Computed values

r²SCAN+rVV10 predicts that the band of the bend of OH bonded to Zr (mixed with the motion of the slab's own bonds; torsion of OH bonded to Si; one mode per cell) at the reacting site before the step Zr-O-H* + HfCl4 → Zr-O-HfCl3* + HCl (earlier: ZrCl4 binds at O-H and loses Cl as HCl, then H2O replaces the grafted group's Cl with OH, releasing HCl (three times)) on alpha-cristobalite SiO2 (101) surface carrying 4.9 × 10¹⁴ single silanols/cm² (1.6 nm² per periodic cell) (remark: such values missed their lab check in r2SCAN+rVV10; less sure, as it couples to atoms that were held) has a harmonic vibrational frequency of 643 1/cm.